* Mo-doped MgZnO$_2$ (Pmc2₁) with 3.12% of the Mg sites replaced by Mo (6.6×10²⁰ cm⁻³), ordered alloy, periodic array of neutral dopants, at the undoped r2SCAN lattice, site symmetry 1, no spin-orbit coupling: TASK on r2SCAN geometries (remark: not checked against measurements; another form is close in energy, and other methods may prefer it; dopant states pin the Fermi level, so the carrier count is an estimate) doping-induced shift of the lowest level of the split valence band edge (majority spin) -0.054 eV, spectral wt. (lowest VB-edge sublevel, maj. spin) 37 %, change in energy with doping of the next-to-lowest level split from the top of the valence band, for majority spin -0.001 eV, majority-spin spectral weight of the second-lowest level of the split valence band edge 56 %